Calculated properties

[PBEsol] YbFe2Ge2 in I4/mmm, no spin: density of states N(E) averaged over approximately EF ± 0.4 eV = 3.226 states/eV per atom, ΔE relative to the FM-initialized calculation = 48.29 meV per Fe atom
[LDA] As8Te3 in R-3m, at a pressure of 0.5 GPa (remark: doubtful: the k-mesh, or the interpolation on it, may be too coarse): density of states N(E) averaged over approximately EF ± 0.4 eV = 0.182 states/eV per atom
[BEEF-vdW] LaYIr2Zn in Pmmn, at a pressure of 3 GPa: density of states N(E) averaged over approximately EF ± 0.4 eV = 0.581 states/eV per atom
[r²SCAN] VTi2NbO8 in Cmm2, on the lattice of VHf2NbO8: density of states N(E) averaged over approximately EF ± 0.4 eV = 0.252 states/eV per atom, DOS spin polarization near EF = 99.38 %, highest spin magnetic moment among all atomic sites = 1.806 Bohr magnetons
[TM] TaTi5Fe4Cu2 in I4/mmm (remark: doubtful: the average over energy may be far from the value at the Fermi level itself, and can even change the other way): density of states N(E) averaged over approximately EF ± 0.4 eV = 0.820 states/eV per atom
[r²SCAN] TlRuCrO6 in P-31c: density of states N(E) averaged over approximately EF ± 0.4 eV = 0.424 states/eV per atom, DOS spin polarization near EF = 74.19 %, highest spin magnetic moment among all atomic sites = 2.273 Bohr magnetons, energy relative to the P312 ordering = 0.066 meV/atom
[mBEEF] HfCoSi in Pnma, +1.8% shear strain between [001] and [100]: density of states N(E) averaged over approximately EF ± 0.4 eV = 0.646 states/eV per atom
[vdW-DF-cx] Nb4MoGa in P4/mcc: density of states N(E) averaged over approximately EF ± 0.4 eV = 1.105 states/eV per atom
[OFR2] TaTiSn2Se8 in C2/m: density of states N(E) averaged over approximately EF ± 0.4 eV = 0.378 states/eV per atom
[rMS-RPBEl] Sb3Te4 in P63/m: density of states N(E) averaged over approximately EF ± 0.4 eV = 0.488 states/eV per atom
[sX-LDA] La2SbSe in Fd-3m, (001) plane strained biaxially by +2.4%: density of states N(E) averaged over approximately EF ± 0.4 eV = 0.393 states/eV per atom
[revTPSS] Si5C in P2/m, (001) plane strained biaxially by -2.25%: density of states N(E) averaged over approximately EF ± 0.4 eV = 0.128 states/eV per atom